Calculated properties

compound & symmetry & system & functional & remark & result \\
\hline
VNbO4 & I-4m2 & N substituting for O (next to 1 Nb and 2 V), 1 in 20 & DFT-PBEsol & doubtful: the average over energy may be far from the value at the Fermi level itself, and can even change the other way & DOS near E_F (about ±0.4 eV) 0.394 states/eV per atom \\
Ti2Ru5Al3 & P-1 & Cd substituting for Al (site 1 of 2), 1 in 9 & DFT-PBEsol & - & DOS near E_F (about ±0.4 eV) 0.662 states/eV per atom \\
magnesium tantalum titanium nitride (Mg4Ta3TiN8) & R-3m, #166 & Ti_Mg^{×} center (site 1 of 2), 32-atom host supercell & MS1 & - & DOS near E_F (about ±0.4 eV) 0.285 states/eV per atom \\
Zr2CrIr2CuAl2 & P-4m2, #115 & Cr_Cu^{×} center, 32-atom host supercell & r2SCAN+rVV10 & - & DOS near E_F (about ±0.4 eV) 0.317 states/eV per atom; spin polarisation near the Fermi level 54.30 %; total spin moment per cell 16.98 μ_B; highest spin moment of any atom 3.480 μ_B \\